Calculated properties

At the HSE06+D3 level, GeMgO3 in P2_1/m, No. 11 (uniaxial [010] strain of -3%) shows an effective mass of electrons of 0.39 m_0. According to DFT (PBEsol), Ba2La2O5 in P4/mmm, No. 123 has an effective mass of electrons of 0.41 m_0. At the DFT (PBEsol) level, ZnAg2SnS4 in I222 shows an effective mass of electrons of 0.38 m_0. According to r2SCAN meta-GGA, V2MoO8 in Cmm2 (+2% biaxial strain in the (010) plane) has an effective mass of electrons of 0.96 m_0. At the HSE06+D3 level, Sr2SOCl2 in C2 shows an effective mass of electrons of 0.81 m_0. At the r²SCAN+SOC level, rhombohedral CdO4U (remark: doubtful) shows an effective mass of electrons of 4.45 m_0. According to DFT (PBEsol), Al7As7InP in Cm, No. 8 (remark: doubtful) has an effective mass of electrons of 0.32 m_0. According to AK13, AlH5K2 in P4/mmm, No. 123 has an effective mass of electrons of 0.81 m_0. According to HSEsol, Be3Hg3SeTe5 in P3m1, No. 156 has an effective mass of electrons of 0.08 m_0. At the HSE06 hybrid DFT level, Cs2H5In in P4/mmm, No. 123 shows an effective mass of electrons of 0.42 m_0. At the DFT (PBEsol) level, CsK2OCl in P4/mbm shows an effective mass of electrons of 0.38 m_0. At the DFT (PBEsol) level, Se3SrZr in Pnma, No. 62 (uniaxial [001] strain of +1%) (remark: doubtful: the gap is so narrow that the bands may be inverted) shows an effective mass of electrons of 0.43 m_0. At the r²SCAN+rVV10 level, C6N6O3 in P2_1, No. 4 ((001) biaxial strain, ε = +0.75%) (remark: doubtful: the cell may not be fully relaxed) shows an effective mass of electrons of 2.53 m_0. According to optB88-vdW, O4Pb3 in Pbam, No. 55 ((001) in-plane biaxial strain of +1%, no out-of-plane cell relaxation) has an effective mass of electrons of 0.52 m_0. At the DFT (PBEsol) level, GaLaO4Sr in I4mm, No. 107 shows an effective mass of electrons of 0.66 m_0. At the DFT (PBEsol) level, HfGeO4 in Cm (remark: doubtful: two programs disagree under PBEsol) shows an effective mass of electrons of 0.50 m_0.